DFT results

When Be-doped wurtzite ZnO with Be on 8.33% of cation sites ((0001) layer biaxially strained by +2%, one Zn44Be4O48 quasirandom cell, no configurational averaging) is calculated with r²SCAN (remark: the same calculation in r2SCAN+rVV10 missed its lab check), the optical permittivity perpendicular to c is 4.18 and the optical permittivity along c is 4.19.
When wurtzite GaN with Er on 50% of the cation sites (stress-free, one quasi-random Ga24Er24N48 cell) is calculated with r2SCAN+rVV10 (remark: this method missed its lab check), the optical permittivity perpendicular to c is 6.04 and the optical permittivity along c is 6.18.
When wurtzite AlN with Ga on 4.17% of the cation sites and La on 4.17% of the cation sites (stress-free, one quasi-random Al44Ga2La2N48 cell) is calculated with r2SCAN+rVV10 (remark: this method missed its lab check), the optical permittivity perpendicular to c is 4.49 and the optical permittivity along c is 4.63.
We ran r2SCAN+rVV10 on wurtzite GaN with Zn on 4.17% of the cation sites and Zr on 4.17% of the cation sites (stress-free, one quasi-random Ga44Zn2Zr2N48 cell) (remark: this method missed its lab check) and found that its optical permittivity perpendicular to c is 5.54 and its optical permittivity along c is 5.73.
We ran r2SCAN+rVV10 on wurtzite GaN co-doped with Zn (25% of cation sites) and Nb (12.5% of cation sites) (no applied stress, one SQS realization with cell contents Ga30Zn12Nb6N48) (remark: this method missed its lab check) and found that its optical permittivity perpendicular to c is 6.28 and its optical permittivity along c is 6.66.
When wurtzite-type GaN ((0001) film, -3% epitaxial strain) is calculated with LDA (remark: the same calculation in r2SCAN+rVV10 missed its lab check), the optical permittivity perpendicular to c is 5.42 and the optical permittivity along c is 5.87.
When wurtzite GaN with Mg on 4.17% of the cation sites and O on 4.17% of the anion sites (stress-free, one quasi-random Ga46Mg2N46O2 cell) is calculated with LDA (remark: the same calculation in r2SCAN+rVV10 missed its lab check), the optical permittivity perpendicular to c is 5.57 and the optical permittivity along c is 5.73.
We ran PBEsol on Er-doped wurtzite GaN with Er on 4.17% of cation sites (no applied stress, one SQS realization with cell contents Ga46Er2N48) (remark: the same calculation in r2SCAN+rVV10 missed its lab check) and found that its optical permittivity perpendicular to c is 5.95 and its optical permittivity along c is 6.13.